{"compound": "GeS2 (amorphous)", "system": "one Xe atom, at one cell's lowest site, centred 3.11 Å from the nearest atom of the undisturbed glass, closest contact Xe to Ge 3.43 Å, at rest", "method": "r²SCAN+rVV10", "remark": "a learned potential made the glass", "xenon partial charge from Bader analysis [e]": 0.03, "max. glass-atom displacement [Å]": 0.36, "strain energy stored in the glass [eV]": 0.11}